Within r2SCAN meta-GGA, CsRbNaAlH6 in F-43m (-0.5% equibiaxial strain in (001)) is found to have a crystal density of 3.044 g/cm³, an average nearest-neighbor distance ⟨dNN⟩ of 2.088 Å, a shortest Al–neighbor distance in the first coordination shell of 1.784 Å, a longest Al bond length in the first coordination shell of 1.785 Å and a strain perpendicular to the (001) plane of 0.441 %.